DFT results

r2SCAN meta-GGA gives a cadmium divacancy (VCd–VCd) in CdTe (charge state -2) a Te Bader charge (one atom, 1.9 Å from the defect center) of -0.22 e, a 2-atom average of the Te net atomic charge (Bader) at 3.4 Å from the defect center of -0.54 e, a 2-atom average of the Te net atomic charge (Bader) at 3.5 Å from the defect center of -0.55 e, a 2-atom average of the Cd net atomic charge (Bader) at 3.9 Å from the defect center of 0.57 e, a 2-atom average of the Cd net atomic charge (Bader) at 4.0 Å from the defect center of 0.58 e and a Te Bader charge (one atom, 4.1 Å from the defect center) of -0.30 e.
r2SCAN meta-GGA predicts that cleavage fracture on a (111) plane decorated with Te_Rh substitutional defects in Rh in #225 (tellurium sheet concentration 4.0/nm², equivalent to 1 in every 4 primitive planar cells, neutral supercell, to be split at an interlayer distance of 2.19 Å, Te in the still intact crystal) has a Bader charge on Te of 0.55 e, a shortest tellurium-rhodium distance of 2.687 Å and an expansion perpendicular to the sheet of 0.16 Å.
r2SCAN meta-GGA predicts that the Te–Zn complex (TeP–ZnGa) in GaP (charge 0, atom: Te with 3 Ga at 2.61 Å and 1 Zn at 2.65 Å, part of the defect) has a ground-state q_Bader(Te) of -0.49 e.